Simulation summary

CsHIF7 [P-1] by HSE06 => calculated direct gap Eg^dir 6.44 eV, calculated band gap including spin-orbit coupling 6.07 eV, calculated lowest direct energy gap with spin–orbit effects 6.07 eV
IrRh₂Te₆ [C2/m] by r2SCAN => C46 3.6 GPa
CrK₃Rb₃Br₈ [C2/m] by r2SCAN+U+rVV10 => saturation magnetisation μ_0M_s 0.082 T
BiCuZrS4 [Imma] by r2SCAN => ⟨V_Bader⟩(Bi) 20.7 Å3, ⟨V_Bader⟩(Cu) 15.2 Å3, ⟨V_Bader⟩(Zr) 12.8 Å3, ⟨V_Bader⟩(S) 26.9 Å3
Ga₃Ru₄B₂ [P4/mmm] by r2SCAN => nearest-neighbour bond length d(Ru–B) 2.15 Å, nearest-neighbour bond length d(Ga–B) 2.33 Å, minimum Ga–Ga interatomic distance 2.54 Å, nearest-neighbour bond length d(Ru–Ga) 2.58 Å
RbAgYCl5 [C2/c] by r2SCAN+rVV10 => average electron effective mass 0.72 m_e
CaIr3Ga2 [P6/mmm] by r2SCAN => L* 83, a* (CIELAB colour) 3, colour coordinate b* 8, chroma C* 9
iridium monoboride [P6̄m2] by r2SCAN => L* 77, a* (CIELAB colour) 2, colour coordinate b* 4, chroma C* 4
Rh₅Nb₄As₅ [I4̄] by r2SCAN + spin-orbit coupling => valence-band spin splitting Δv 7 meV, valence-band spin-splitting coefficient α 0.07 eV Å, conduction-band spin splitting 0.00 meV, spin-splitting coefficient α for conduction electrons 0.06 eV Å
U2FeAl20 [I-42m] by r2SCAN => occupation n_6d per U atom 3.4, band center ε_6d − EF of occupied U states -3.04 eV, occupation n_5f per U atom 3.0, band center ε_5f − EF of occupied U states -0.71 eV, occupation n_3d per Fe atom 7.3, band center ε_3d − EF of occupied Fe states -2.25 eV
In₂PtLa₅ [Pbam] by r2SCAN => L* 80, a* (CIELAB colour) -2, colour coordinate b* 5, chroma C* 5
calcite-type VBO3 [R-3c] by r2SCAN+U => pressure coefficient of the band gap dE_g/dP -6.7 meV/GPa, calculated bandgap volume deformation potential αV 1.32 eV, calculated dE_g^dir/d ln V 1.23 eV, d ln M/d ln V 0.15, bulk modulus of elasticity 198 GPa
BaGaB4O8(OH)·H2O [P-1] by r2SCAN => bulk modulus B0 61 GPa
Eu2Ir2GeC [Immm], 151Eu Mössbauer spectrum by r2SCAN => δ(Eu) relative to EuF₃ -8.1 mm/s, Eu quadrupole coupling constant -13.35 mm/s, EFG tensor eigenvalue Vzz for Eu -10.6 ×10²¹ V/m², asymmetry parameter of the electric field gradient at Eu 0.60
Na₂Mg₂(C₂O₄)₃·2H₂O [P2₁/c] by r2SCAN => r2SCAN band gap without spin-orbit coupling 4.16 eV
Ta₂Zn₄O₉ [Pbcn] by r2SCAN => heat of formation -2.30 eV atom⁻¹